Calculated properties

compound & system & theory & remark & C_Q(¹⁷O) [MHz] & EFG asymmetry parameter η \\
\hline
InGaZnO4 (amorphous, low density, 5.24 g/cm³) & O atom (bonded to 2 In and 1 Ga; 3.60 Å from the defect) at an O vacancy holding one H (charge +1; as H on metal; the missing O was bonded to 2 In and 2 Zn; nearest metals In at 2.2 Å, Zn at 2.3 Å, Zn at 3.2 Å, In at 3.3 Å and Ga at 3.5 Å) & DFT (r2SCAN) & such values missed their lab check; a learned potential made the glass; includes a lasting rearrangement of the glass & 4.24 & 0.45 \\